Simulation summary

Calculations on Al3Sn (Pm-3m) with r²SCAN+D3(BJ) (remark: doubtful) yield a mean magnitude of the group velocity on the Fermi surface of 11.14 10⁵ m/s.
With MGGAC, we obtain for SrRuIrO6 (P312, #149) (remark: doubtful) a highest spin magnetic moment among all atomic sites of 1.872 Bohr magnetons.
With HSE06+D3, we obtain for CaMgAsCl (R-3m, #166) a wavenumber of the lowest-lying optical phonon at the Brillouin zone centre (negative if imaginary) of 65.42 cm^-1.
Calculations on PdPt4Ag4 (I4/mmm, #139) with r²SCAN yield a crystallographic density D_x of 15.26 g/cm³, a mean distance to the closest neighbouring atom of 2.812 Å, a unit cell dimension a of 8.492 Å, a c of 3.979 Å, an average distance from Pd to its 12 nearest neighbors of 2.816 Å and an average distance from Pt to its 12 nearest neighbors of 2.822 Å.
With PET-OMat-S (machine-learned potential), we obtain for Co2PtPdSi2 (P4mm, #99) (+1.5% [110] uniaxial strain) a volume of 13.0 Å3/atom.
Calculations on Nb4AlSnC2 (P-6m2, #187) with PET-OMAD-S (machine-learned potential) yield a volume of 15.0 Å3/atom.
With GGA-PBEsol, we obtain for Cs2HgGeSe4 (I-42m, #121) a bulk modulus B_0 of 21 GPa.
With LC-ωPBE, we obtain for Ca6SnO8 (Fm-3m, #225) a calculated lowest direct bandgap of 10.28 eV.
Calculations on MoVSi (P4/nmm, #129) with SCAN yield a volume of 13.7 Å3/atom.
Calculations on TiMo3 (Fm-3m, #225) with r²SCAN yield an elastic tensor component C44 of 47.57 GPa, a VRH Poisson's ratio of 0.369, a polycrystalline longitudinal elastic wave velocity v_l of 5.972 km/s, a polycrystalline shear wave velocity of 2.723 km/s and a Debye characteristic temperature from elastic data of 365.6 K.
With HISS, we obtain for CoAuCu (P3m1, #156) (+2% (11-20) biaxial strain) a calculated E_g of 0.00 eV.
Calculations on BaSnF6 (barium hexafluorostannate) (Fm-3m, #225) (-1.6% (001) biaxial strain) with HSE yield a calculated E_g of 8.28 eV.
With r²SCAN, we obtain for RbAsCl4 (C2, #5) a highest phonon frequency at q = 0 for the cell used in the calculation of 380.0 cm^-1.
Calculations on MgAs2 (I4_122, #98) (+3.6% [110]/[001] shear strain) with DSH yield a calculated lowest direct bandgap of 1.526 eV.
With GGA-PBEsol, we obtain for MnFe2Pt (R-3m, #166) (in the unit cell of MnFe2Ni) (remark: without LO-TO splitting) a highest-frequency Γ mode without LO–TO splitting of 369 cm^-1.
With GGA-PBEsol, we obtain for Sc2In2AlN5 (R3m, #160) (P = 2 GPa) (remark: without LO-TO splitting) a highest-frequency Γ mode without LO–TO splitting of 663 cm^-1.